PET-MAD-S 1.6 (machine-learned potential) run on La2NCl3 (Ibam, no. 72), (001) plane strained biaxially by +0.5% finished: energy relative to the unstrained cell = 0.351 meV/atom, mean in-plane stress, positive in tension = 0.445 GPa